Computed values

crystal	space group	system	theory	result
W6ZnSiSe6	P-6, No. 174	uniaxially strained by +2.25% along [0001], zero transverse strain	PET-MAD-S 1.6 (machine-learned potential)	strain energy Es 7.208 meV atom⁻¹; uniaxial stress σ (positive in tension) 5.179 GPa
Ta4VN5	P-6m2, No. 187	under biaxial strain of +1.6% in the (0001) plane	MACE-MPA-0 (machine-learned potential)	strain energy Es 11.97 meV atom⁻¹; average of the two in-plane principal stresses (tension taken as positive) 11.33 GPa